Computed values

| compound | system | method | remark | change in adsorption energy relative to the clean surface (positive = weaker binding) [eV] |
|---|---|---|---|---|
| BH3 adsorbed on (CH3)3CN-precovered Mo(110) with 2.9 (CH3)3CN per nm² | simulation cell of 1.75 nm² in the surface plane | RPBE//rev-vdW-DF2 | the same calculation in rev-vdW-DF2 missed its lab check on clean surfaces; the clean surface's cell may differ in width | 0.40 |